Computed values

At the HSE06 ΔSCF on r2SCAN+rVV10 geometries level, a C atom (bonded to 3 H and N; one of 2 alike) of intact adsorbed 1,3-dimethylimidazol-2-ylidene on amorphous SiO2 with 4.1 F atoms/nm² (coverage 0.69 per nm²) (remark: not checked against measurements; one small patch, and a learned potential made the glass; the surface is metastable, as it has a lower form) shows a core-level C 1s binding-energy shift (relative to C bonded to 3 H and N in gaseous IMe) of 0.58 eV.
According to HSE06 ΔSCF on r2SCAN+rVV10 geometries, a C atom (bonded to 3 H and C; one of 2 alike) of intact adsorbed acetone on clean (-111) face of HfO2 in the monoclinic phase (coverage 0.76 per nm²) (remark: not checked against measurements; a bond of the surface opens) has a shift in C 1s core-electron binding energy from that of C bonded to 3 H and C in gas-phase acetone of -1.64 eV.